Simulation summary

Within HISS, $\mathrm{In_{Au}}$ in hexagonal PdAuO$_{2}$ in P6$_{3}$/mmc, No. 194 (1 in 8) (remark: doubtful: the cell isn't fully relaxed) is found to have a density of states within about 0.4 eV of the Fermi level of 0.354 states/eV per atom.

$\mathrm{F_{N}}$ (next to 6 Mo) in trigonal NbMo$_{2}$CrN$_{4}$ in P3m1, No. 156 (1 in 16) was studied in r²SCAN+rVV10, where its density of states within about 0.4 eV of the Fermi level equals 0.546 states/eV per atom.

tetragonal Fe$_{3}$PtNi$_{4}$ in I4/mmm, No. 139 was studied in r²SCAN, where its density of states within about 0.4 eV of the Fermi level equals 0.612 states/eV per atom, its spin polarisation near the Fermi level equals -56.30 % and its largest spin moment on one atom equals 3.138 μB.

A neutral Ir vacancy (next to 4 Ir and 6 Si) in Ir3PtNi4Si8 in Pm (32-atom cell) was studied in HSE12, where its density of states within about 0.4 eV of the Fermi level equals 0.185 states/eV per atom.